First-principles data

[r²SCAN] amorphous indium-gallium oxide (1:5 In:Ga), O atom (bonded to 1 In and 3 Ga; to 1 In and 2 Ga without the defect; 2.53 Å from the defect) at an O vacancy holding one H (charge -1; as H on metal; the missing O was bonded to 3 Ga; nearest metals Ga at 2.1 Å, Ga at 2.2 Å, Ga at 2.3 Å, Ga at 3.1 Å and Ga at 3.7 Å) (remark: not checked against measurements; a learned potential made the glass; metals trap two of the electrons, and in HSE06 such forms are almost never as stable as charge +1; includes a lasting rearrangement of the glass; without the cell's charged background, about 0.2 eV higher per unit of positive charge; with the core hole its sign may differ): O 1s binding energy shift without final-state effects, relative to the O average in the defect-free film = 0.06 eV, initial-state O 1s core-level binding energy shift relative to the same atom in the defect-free structure = 0.38 eV
[r2SCAN on r2SCAN+rVV10 geometries] OH-terminated amorphous SiO2 (4.1 OH nm⁻²), C atom (in a molecule with no bond to the surface; bonded to 3 H and N; one of 8 alike) of intact adsorbed Sn(NMe2)4, surface coverage 0.69 nm⁻² (remark: one small patch, and a learned potential made the glass; the surface is metastable, as it has a lower form; at best metastable, as a reacted form is lower): Bader charge on C in the ground state = 0.33 e, net Bader charge of the core-ionized carbon atom, core-hole charge included = -0.72 e, ΔN_Bader of the adsorbate (core-hole state minus ground state, overestimates charge transfer) = 0.06, range (max − min) of C 1s shifts over like atoms in the initial-state approximation = 0.67 eV
[r2SCAN+rVV10] bare (110) face of RuAl, C atom (bonded to H and 2 C; one of 2 alike) of intact adsorbed Pt(MeCp)Me3, surface coverage 1.00 nm⁻² (remark: partly dissociated, with a bond stretched by over 18%; at best metastable, as a reacted form is lower): d(C–H) = 1.08 Å, d_min(C–C) = 1.37 Å, longest C-C bond distance = 1.45 Å, Δz above the uppermost heavy atom of the adsorbate-free surface = 3.0 Å
[HSE06 ΔSCF] amorphous In3GaZn2O8 capped with amorphous HfO2, O atom (bonded to 1 Ga at 1.90 Å, 1 In at 2.13 Å and 1 Hf at 2.17 Å; 3.6 Å from the defect's centre; 1.9 Å into the amorphous In3GaZn2O8 from the interface) at N on O's site with added H (charge +2; 1.6 Å into the amorphous In3GaZn2O8 from the interface) in a stack (remark: atoms' shifts narrowly missed their lab check; one small model of the interface; includes a wider rearrangement of the stack; a lower structure may be missing): core-level shift (CLS) of O 1s from its mean binding energy inside the pristine (defect-free) amorphous In3GaZn2O8 = -0.15 eV
[r2SCAN molecular dynamics] clean (0001) surface of ruthenium, one impact of a neutral 35 eV Ar atom, incidence: normal, aim offset: 0.1 Å from center of widest top-layer gap, impact parameters: 1.46 Å (Ru, top) and 1.58 Å (Ru, top), slab: 0 K, depth origin: highest host atom (negative = above) (remark: one trajectory, not a mean): increase in potential energy at t = 41 fs = 15.93 eV, increase in potential energy at t = 107.2 fs = 23.71 eV, increase in potential energy at t = 129.7 fs = 21.65 eV, increase in potential energy at t = 150.2 fs = 18.33 eV, increase in potential energy at t = 189.5 fs = 19.14 eV, increase in potential energy at t = 232.4 fs = 20.48 eV
[ωB97X-D3(BJ)] transition state of the gas-phase protolysis Si(CH3)3(N(CH3)2) + CH3OH → Si(CH3)2(N(CH3)2)(OCH3) + CH4, singlet-state reaction: d(H–C) of the forming bond = 1.48 Å, Mayer bond order of the forming H-C bond = 0.38
[PBEsol on rescaled r2SCAN geometries] Ti (P63/mmc), neutral Ti vacancy (remark: not checked against measurements): defect formation enthalpy ΔH_f = 2.19 eV; vs measured: Ti (β (bcc), Im-3m): vacancy formation energy = 1.55 eV
[PBE0-D3(BJ)] gas-phase reaction GeMe3(iPr) → GeHMe3 + propene (remark: not checked against measurements): single-step enthalpy barrier at 298 K = 383.2 kJ mol⁻¹, activation entropy ΔS‡ at T = 298 K and p = 1 bar for a single step = 2 J/(mol K)
[RPBE//rev-vdW-DF2] reaction NbH3Cp2* → NbH2Cp2* + H* on Si-terminated NbSi2(10-12) (remark: this method puts whole depositions too far uphill): reaction energy E_rxn, non-interacting separate adsorbates = -0.94 eV
[optB88-vdW//rev-vdW-DF2] the reaction BH2N(C(CH3)(NCH3))(CH3)* → BHN(C(CH3)(NCH3))(CH3)* + H* on Co(0001) (remark: not checked against measurements): reaction energy E_rxn, non-interacting separate adsorbates = 0.13 eV
[PBEsol + defect scattering theory] trigonal Ni2Al3 (No. 164), interstitial oxygen (remark: not checked against measurements; another form has nearly the same energy): orientationally averaged specific residual resistivity (dilute limit) = 16.3 μΩ cm per at.%
[GGA-PBEsol] a 6-atom Mo cluster on TiN(111), with a full layer of NH in the places of the next N, unreacted with the surface (remark: the same calculation in r2SCAN+rVV10 missed its lab check; rests on an intact structure that is metastable against reacting with the surface; an idealized termination): energy of the heaped or upright form less the flat-lying form = -4.65 eV